DFT (PBEsol) gives orthorhombic Sc<sub>2</sub>SiAl (No. 51) a bulk modulus K of 87 GPa.

DFT (PBEsol) gives rhombohedral La<sub>2</sub>Al<sub>2</sub>S (No. 166) a V/N of 25 A^3/atom.

DFT (r2SCAN) predicts that monoclinic HfO<sub>2</sub> (No. 14) (uniaxial strain ε = +3% along [001]) has a lowest Γ-point phonon frequency excluding acoustic modes (imaginary reported as negative) of 106.4 cm-1, a mean phonon thermal conductivity κ<sub>ph</sub> at a temperature of 300 K of 10.22 W/m-K and a direction-averaged lattice contribution to the thermal conductivity at 300 K with every element isotopically pure of 10.26 W/m-K. Experiment gives unstrained HfO2 (monoclinic, P21/c) a thermal conductivity of 1.14 W/(m K).

DFT (PBEsol) gives tetragonal MgTaIr<sub>2</sub> (No. 139) a lowest Γ-point phonon frequency excluding acoustic modes (imaginary reported as negative) of 120.8 cm-1, a phonon-limited basal-plane resistivity at 300 K of 64.83 micro-ohm cm, a c-axis electron-phonon resistivity at 300 K of 4.611 micro-ohm cm, an electron-phonon mass enhancement parameter λ of 0.226 and an electron MFP at 300 K of 19.14 nm.

DFT (PBEsol) predicts that orthorhombic FeAu<sub>5</sub> (No. 65) (fixed PdAu<sub>5</sub> cell) has a calculated electronic band gap of 0.0 eV.

vdW-DF2 gives hexagonal AuSb (No. 194) an E<sub>f</sub> of 0.1 eV atom⁻¹.

r2SCAN+rVV10 gives tetragonal Ir<sub>3</sub>InAl<sub>2</sub> (No. 123) (fixed Ni<sub>3</sub>InAl<sub>2</sub> cell) a density of electronic states g(E) within roughly 0.2 eV on either side of the Fermi level of 0.218 states/eV per atom.

PET-MAD-S 1.6 (machine-learned potential) gives zinc-blende GaSb (F-43m) (+3.6% shear strain between [001] and [110]) a ΔE vs. the undeformed cell of 4.419 meV per atom and a τ<sub>shear</sub> of 1.379 GPa.

hybrid DFT (HSE06) gives tetragonal Ca<sub>2</sub>InSn (No. 123) (remark: doubtful) an average Fermi velocity of 7.694 10⁵ m/s.

hybrid DFT (HSE06) gives trigonal LaZr<sub>3</sub>Al<sub>8</sub> (No. 156) a calculated electronic band gap of 0.0 eV.

DFT-LDA gives rhombohedral Ru<sub>2</sub>CoCu (No. 166) (remark: doubtful) a net spin moment of 0.0 μB/atom.

r2SCAN+rVV10 predicts that orthorhombic Hf<sub>3</sub>NiIr<sub>2</sub>Cu<sub>3</sub>Al<sub>3</sub> (No. 44) has a density of electronic states g(E) within roughly 0.4 eV on either side of the Fermi level of 0.472 states/eV per atom and a ΔH<sub>mix</sub> relative to HfIrCuAl (F-43m) and HfNiCuAl (F-43m) of 2.611 meV per atom.

DFT (r2SCAN) gives tetragonal InGa<sub>3</sub>P<sub>2</sub>As<sub>2</sub> (No. 115) (remark: without LO-TO splitting) a top zone-centre optical mode of 356 cm-1.

DFT (r2SCAN) predicts that hexagonal Zr<sub>6</sub>FeIn<sub>2</sub> (No. 189) has a V/N of 22 A^3/atom.

hybrid DFT (HSE06) predicts that CsSrH2F (P4/mmm) (on the lattice of CsCaH2F) has a calculated smallest valence-to-conduction band gap at the same k-point of 3.494 eV.

optB88-vdW predicts that monoclinic Mg<sub>2</sub>SnPbS<sub>2</sub>Se<sub>2</sub> (No. 8) has a V/N of 24 A^3/atom.